Calculated properties

Q: What does r²SCAN give for β-MoSi2 (P6222) (+3% biaxial strain in the (0001) plane, other dimensions held)?
A: The strain energy is 34.43 meV atom⁻¹ and the ⟨σ<sub>∥</sub>⟩ (tension positive) is 12.90 GPa.